Calculated properties

We ran PET-MAD-S 1.6 (machine-learned potential) on Pt₃Te₂ (space group R32, rhombohedral) (remark: without LO-TO splitting) and found that its highest zone-center phonon frequency is 181 cm-1. When ordered In₀.₆Ga₀.₄P (space group C2, monoclinic) is calculated with PBEsol (remark: without LO-TO splitting), the highest zone-center phonon frequency is 360 cm-1. When RuCoNi (space group C2/m, monoclinic) is calculated with PBEsol (remark: without LO-TO splitting), the highest zone-center phonon frequency is 282 cm-1. When Ag2SnSe2Te (space group Cmc21) is calculated with PET-OMAD-S (machine-learned potential) (remark: without LO-TO splitting), the highest zone-center phonon frequency is 230 cm-1. We ran EAM (force field) on CoNiCu₄ (space group Cm, monoclinic) (remark: without LO-TO splitting) and found that its highest zone-center phonon frequency is 279 cm-1. We ran LDA on BiGaSnTe (space group R3m, rhombohedral) (remark: without LO-TO splitting) and found that its highest zone-center phonon frequency is 239 cm-1. We ran PET-OMat-S (machine-learned potential) on NbWSi₂C₄ (space group P3m1, trigonal) (remark: without LO-TO splitting) and found that its highest zone-center phonon frequency is 772 cm-1. When Ti3MoNi2 (space group P4/mmm) is calculated with PET-OMat-S (machine-learned potential) (remark: without LO-TO splitting), the highest zone-center phonon frequency is 287 cm-1. We ran PET-OMAD-S (machine-learned potential) on LaPdZnGe2 (space group I-4m2) (remark: without LO-TO splitting) and found that its highest zone-center phonon frequency is 235 cm-1. When Ti4IrCu (space group P4/mmm) is calculated with SevenNet-l3i5 (machine-learned potential) (remark: without LO-TO splitting), the highest zone-center phonon frequency is 297 cm-1. When MgIr₈ (space group I4/mmm, tetragonal) is calculated with SevenNet-0 (machine-learned potential) (remark: without LO-TO splitting), the highest zone-center phonon frequency is 277 cm-1. We ran rVV10 on NbMoSe₃Te (space group Pmn2₁, orthorhombic) (remark: without LO-TO splitting) and found that its highest zone-center phonon frequency is 287 cm-1.